First-principles data

Compound, Case, Theory, Remark, "Ionization energy of occupied level 13, counted from the highest, degenerate levels grouped [eV]"
gaseous MnF4, name: manganese tetrafluoride, G0W0@ωB97X-D3(BJ)//ωB97X-D3(BJ), not checked against measurements, 37.5